Computed values

Sc₂RuGa₃ (No. 194); r2SCAN meta-GGA; mean atoms-in-molecules (AIM) basin volume for Sc 11.9 Å3; mean atoms-in-molecules (AIM) basin volume for Ru 22.6 Å3; mean atoms-in-molecules (AIM) basin volume for Ga 17.8 Å3
TaNbFe (No. 107); r2SCAN meta-GGA; mean atoms-in-molecules (AIM) basin volume for Ta 17.1 Å3; mean atoms-in-molecules (AIM) basin volume for Nb 15.9 Å3; mean atoms-in-molecules (AIM) basin volume for Fe 14.7 Å3
ZnCoO3 (P-1); r2SCAN+U; mean atoms-in-molecules (AIM) basin volume for Zn 8.7 Å3; mean atoms-in-molecules (AIM) basin volume for Co 6.7 Å3; mean atoms-in-molecules (AIM) basin volume for O 10.6 Å3
AuSe₂O₅ (No. 15); r2SCAN+rVV10; mean atoms-in-molecules (AIM) basin volume for Au 20.6 Å3; mean atoms-in-molecules (AIM) basin volume for Se 14.3 Å3; mean atoms-in-molecules (AIM) basin volume for O 13.9 Å3
GaTiSe₃ (No. 62); r2SCAN+rVV10; mean atoms-in-molecules (AIM) basin volume for Ga 14.2 Å3; mean atoms-in-molecules (AIM) basin volume for Ti 10.5 Å3; mean atoms-in-molecules (AIM) basin volume for Se 31.9 Å3
BaPt₂P₃ (No. 14); r2SCAN meta-GGA; mean atoms-in-molecules (AIM) basin volume for Ba 28.2 Å3; mean atoms-in-molecules (AIM) basin volume for Pt 25.5 Å3; mean atoms-in-molecules (AIM) basin volume for P 18.9 Å3
GaSCl (No. 31); r2SCAN+rVV10; mean atoms-in-molecules (AIM) basin volume for Ga 12.0 Å3; mean atoms-in-molecules (AIM) basin volume for S 27.1 Å3; mean atoms-in-molecules (AIM) basin volume for Cl 31.2 Å3
CaLaMg14 (P-6m2); r2SCAN meta-GGA; mean atoms-in-molecules (AIM) basin volume for Ca 16.6 Å3; mean atoms-in-molecules (AIM) basin volume for La 45.2 Å3; mean atoms-in-molecules (AIM) basin volume for Mg 24.4 Å3
La₃ZnO (No. 74); r2SCAN+rVV10; mean atoms-in-molecules (AIM) basin volume for La 26.3 Å3; mean atoms-in-molecules (AIM) basin volume for Zn 33.1 Å3; mean atoms-in-molecules (AIM) basin volume for O 12.2 Å3
K₄As₂O₅ (No. 8); r2SCAN meta-GGA; mean atoms-in-molecules (AIM) basin volume for K 20.2 Å3; mean atoms-in-molecules (AIM) basin volume for As 21.8 Å3; mean atoms-in-molecules (AIM) basin volume for O 17.6 Å3
inverse perovskite Ba₃GeO (No. 62); r2SCAN+rVV10; mean atoms-in-molecules (AIM) basin volume for Ba 29.0 Å3; mean atoms-in-molecules (AIM) basin volume for Ge 49.2 Å3; mean atoms-in-molecules (AIM) basin volume for O 16.3 Å3
HfMoGa₆ (No. 123); r2SCAN meta-GGA; mean atoms-in-molecules (AIM) basin volume for Hf 14.4 Å3; mean atoms-in-molecules (AIM) basin volume for Mo 17.2 Å3; mean atoms-in-molecules (AIM) basin volume for Ga 15.8 Å3
LiNdTiO₄ (No. 129); r2SCAN meta-GGA; mean atoms-in-molecules (AIM) basin volume for Li 3.1 Å3; mean atoms-in-molecules (AIM) basin volume for Nd 15.8 Å3; mean atoms-in-molecules (AIM) basin volume for Ti 7.1 Å3; mean atoms-in-molecules (AIM) basin volume for O 14.4 Å3
Hf₂NiB₂ (No. 65); r2SCAN meta-GGA; mean atoms-in-molecules (AIM) basin volume for Hf 12.5 Å3; mean atoms-in-molecules (AIM) basin volume for Ni 15.9 Å3; mean atoms-in-molecules (AIM) basin volume for B 10.3 Å3
RhAg₄Zn₅ (No. 123); r2SCAN meta-GGA; mean atoms-in-molecules (AIM) basin volume for Rh 16.7 Å3; mean atoms-in-molecules (AIM) basin volume for Ag 17.7 Å3; mean atoms-in-molecules (AIM) basin volume for Zn 12.6 Å3
CaCu₉Cd₂ (No. 127); r2SCAN meta-GGA; mean atoms-in-molecules (AIM) basin volume for Ca 13.3 Å3; mean atoms-in-molecules (AIM) basin volume for Cu 13.8 Å3; mean atoms-in-molecules (AIM) basin volume for Cd 17.9 Å3